Compound	Space group	Functional	Energy spacing of the two uppermost valence bands [eV]
CaTeO₃	P2₁/c	r²SCAN	0.00
Ga₅PdLa₃O₁₄	P321	r²SCAN	0.00
Ga₂Te₂S	Cc	r²SCAN+rVV10	0.01
TlP₅	Pmc2₁	r²SCAN	0.00
CaLiNaCl₄	Imma	r²SCAN+rVV10	0.00
Zn₂Tl₂KF₇	I4/mmm	r²SCAN	0.00
BaReO4F	C2/m	r²SCAN	0.00
Tl3ScS3	P21/m	r²SCAN+rVV10	0.37
AlCs₃Sb₂	Ibam	r²SCAN+rVV10	0.16
RbBa2Mg2F9	R3m	r²SCAN	0.00
MgLaRbSe₃	Cmcm	r²SCAN+rVV10	0.00
AlCa₂SbO₆	P2₁/c	r²SCAN	0.00
Sr3Al2As4	C2/c	r²SCAN+rVV10	0.37
Tl2CdF4	I4/mmm	r²SCAN	0.12
Li3Ho3ZrS8	R-3m	r²SCAN	0.03
ZnLa₂SrO₅	I4/mcm	r²SCAN	0.00
C2H14N2O16P4Sc2	P2/c	r²SCAN+rVV10	0.00
CaMoO4	I41/amd	r²SCAN	0.01
LaMgAuP2	P3m1	r²SCAN	0.00
C₁₀H₁₈N₂O₆	P2₁	r²SCAN+rVV10	0.00
C16H10AgClN2O4	Pc	r²SCAN+rVV10	0.00
LiSrAlSb2	P3m1	r²SCAN+rVV10	0.00
C₉H₁₀ClN₃O	P-1	r²SCAN+rVV10	0.00
elpasolite InNaK₂F₆	-	r²SCAN	0.00
Ga₃O₇P	R3m	r²SCAN	0.00
C₁₂H₉FN₂O	Cc	r²SCAN+rVV10	0.00
RaB₂H₆	R3m	r²SCAN+rVV10	1.11
ZrCaO₃	Pnma	r²SCAN	0.00
LiTl2PaS4	P2/m	r²SCAN+rVV10	0.54
C₃H₆N₈Na₂O₄	P-1	r²SCAN+rVV10	0.00
In2AlN3	Cmc21	r²SCAN	0.00
RbCrUO6(NO3)	P21/c	r²SCAN	0.00